Calculated properties

A nanosheet of Re2S3Se was studied in PET-MAD-S 1.6 (machine-learned potential), where its mean in-plane Young's modulus of the sheet equals 142.2 N/m.
Within r2SCAN meta-GGA, a nanosheet of Al6TeSe3S2 is found to have a mean in-plane Young's modulus of the sheet of 76.56 N/m.
Within DFT (PBEsol), a nanosheet of HfSSe is found to have a mean in-plane Young's modulus of the sheet of 74.66 N/m.
A nanosheet of MoWS4 was studied in MACE-MPA-0 (machine-learned potential), where its mean in-plane Young's modulus of the sheet equals 147.0 N/m.
Within DFT-LDA, a nanosheet of SnSSe is found to have a mean in-plane Young's modulus of the sheet of 68.13 N/m.
Within r2SCAN meta-GGA, a nanosheet of tungsten ditelluride (WTe2) is found to have a mean in-plane Young's modulus of the sheet of 92.15 N/m.
A nanosheet of platinum dioxide (PtO2) was studied in PW91, where its mean in-plane Young's modulus of the sheet equals 134.0 N/m.
Within DFT (PBEsol), a sheet of GaCl3 is found to have a mean in-plane Young's modulus of the sheet of 30.27 N/m.
A nanosheet of BiSbSTe2 was studied in DFT-LDA, where its mean in-plane Young's modulus of the sheet equals 58.25 N/m.
Within SCAN, a sheet of SnCl2 is found to have a mean in-plane Young's modulus of the sheet of 11.11 N/m.
A nanosheet of hafnium disulfide (HfS2) was studied in PET-OMAD-S (machine-learned potential), where its mean in-plane Young's modulus of the sheet equals 70.57 N/m.
Within DFT (PBEsol), a nanosheet of Zr2S3Se is found to have a mean in-plane Young's modulus of the sheet of 72.20 N/m.
A sheet of Tl2Se was studied in r2SCAN meta-GGA, where its mean in-plane Young's modulus of the sheet equals 11.67 N/m.
A sheet of InGaTe2 was studied in r2SCAN meta-GGA, where its mean in-plane Young's modulus of the sheet equals 52.00 N/m.
A sheet of MoS2 was studied in r2SCAN meta-GGA, where its mean in-plane Young's modulus of the sheet equals 130.3 N/m.
Within DFT (PBE), a nanosheet of hafnium trisulfide (HfS3) is found to have a mean in-plane Young's modulus of the sheet of 93.58 N/m.
Within CHGNet 0.3.0 (machine-learned potential), a sheet of Mo2Se3S is found to have a mean in-plane Young's modulus of the sheet of 84.34 N/m.
Within DFT (PBE), a nanosheet of WSeTe is found to have a mean in-plane Young's modulus of the sheet of 99.82 N/m.
A nanosheet of boron nitride (BN) was studied in PBEsol+D3(BJ), where its mean in-plane Young's modulus of the sheet equals 277.7 N/m.
A sheet of GeSe was studied in PET-OMAD-S (machine-learned potential), where its mean in-plane Young's modulus of the sheet equals 32.47 N/m.
A nanosheet of tin(II) iodide (SnI2) was studied in rSCAN, where its mean in-plane Young's modulus of the sheet equals 16.97 N/m.
Within PET-OMAD-S (machine-learned potential), a nanosheet of tin dioxide (SnO2) is found to have a mean in-plane Young's modulus of the sheet of 119.8 N/m.
A nanosheet of antimony telluride (Sb2Te3) was studied in DFT-LDA, where its mean in-plane Young's modulus of the sheet equals 61.39 N/m.
Within DFT (PBEsol), a nanosheet of copper(I) bromide (CuBr) is found to have a mean in-plane Young's modulus of the sheet of 26.04 N/m.